| Compound | Symmetry | lab value | Functional | Result |
|---|---|---|---|---|
| Sc2ReAg2 | I4/mmm, no. 139 | - | r2SCAN meta-GGA | density 9.02 g/cm³; cohesive energy 4.45 eV/atom; states at Fermi level 0.631 per eV per atom |
| Ca2MgTl3 | P-3m1, no. 164 | - | DFT (PBEsol) | density 7.55 g/cm³; states at Fermi level 0.45 per eV per atom |
| RbSbP2Se6 | P21 | - | r2SCAN meta-GGA | density 4.11 g/cm³; energy above competing phases -27 meV/atom; cohesive energy 2.98 eV/atom |
| KAuO2 | Cmcm, no. 63 | KAuO2 (Pmmm): density = 7.06 g/cm³ (X-ray powder diffraction) | r2SCAN meta-GGA | density 5.84 g/cm³; energy above competing phases 6 meV/atom; cohesive energy 3.39 eV/atom |
| Ti2Ga | P6_3/mmc, no. 194 | - | r2SCAN meta-GGA | density 5.68 g/cm³; energy above competing phases -6 meV/atom; cohesive energy 4.53 eV/atom; states at Fermi level 0.70 per eV per atom |
| SbAsI3Br3 | R3, no. 146 | - | r²SCAN+rVV10 | density 4.54 g/cm³; energy above competing phases 18 meV/atom; cohesive energy 2.25 eV/atom |
| Y5PdTe4 | I4/m, no. 87 | - | r2SCAN meta-GGA | density 6.12 g/cm³; energy above competing phases 25 meV/atom; cohesive energy 4.78 eV/atom; states at Fermi level 0.61 per eV per atom |
| OsSi4P4 | P1 | - | r2SCAN meta-GGA | density 4.66 g/cm³; energy above competing phases -75 meV/atom; cohesive energy 4.86 eV/atom |